Computed values

1. amorphous SiC:H with a hydrogen content of 42 at.% (simulation cell Si40C44H60), reaction Si-C + H2 → Si-H + H-C of one molecule with one Si-C bond, at one 2.1 Å bond picked for a low product, with the attacked Si bonded to 4 C, and the leaving C to 4 Si at angles of 98°, 109° and 128° to the bond: r²SCAN+rVV10 (remark: the glass is a bond-switching model) ZPE correction to the energy of the reactant complex (relative to the isolated molecule and pristine glass) 0.15 eV, zero-point energy correction to the reaction energy (relative to the free gas and the empty glass) 0.30 eV
2. a-SiCN:H with 39 at.% H (modeled as Si36N22C28H54), reaction Si-C + H2O → Si-OH + H-C of one molecule with one Si-C bond, at one 1.9 Å bond picked as typical, with the attacked Si bonded to 1 N and 3 C, and the leaving C to 1 H and 3 Si at angles of 104°, 110° and 121° to the bond: r²SCAN+rVV10 (remark: the glass is a bond-switching model) ZPE correction to the energy of the reactant complex (relative to the isolated molecule and pristine glass) 0.09 eV, ZPE correction to the TS energy (relative to the gas-phase molecule and the empty glass) -0.03 eV, zero-point energy correction to the reaction energy (relative to the free gas and the empty glass) 0.09 eV
3. organosilicate glass (SiCOH) with one methyl group to three Si (modelled as Si30C10O55H30), reaction Si-CH3 + HF → Si-F + CH4 of one molecule with one Si-CH3 bond, at one 1.84 Å bond picked as typical, with the attacked Si bonded to 3 O and 1 C, and the leaving C to 3 H and 1 Si at angles of 111°, 111° and 111° to the bond: r²SCAN+rVV10 (remark: the glass is a bond-switching model) ZPE correction to the energy of the reactant complex (relative to the isolated molecule and pristine glass) 0.07 eV, ZPE correction to the TS energy (relative to the gas-phase molecule and the empty glass) -0.02 eV, ΔZPE of reaction (free gas + empty glass → reacted glass + gas-phase by-product) 0.05 eV
4. low-density amorphous SiO2 network, reaction Si-O + HF → Si-F + H-O of one molecule with one Si-O bond, at one 1.62 Å bond picked as typical, with the attacked Si bonded to 4 O, and the leaving O to 2 Si at an angle of 129° to the bond: r²SCAN+rVV10 (remark: the glass is a bond-switching model) ZPE correction to the energy of the reactant complex (relative to the isolated molecule and pristine glass) 0.07 eV, ZPE correction to the TS energy (relative to the gas-phase molecule and the empty glass) 0.00 eV, zero-point energy correction to the reaction energy (relative to the free gas and the empty glass) 0.11 eV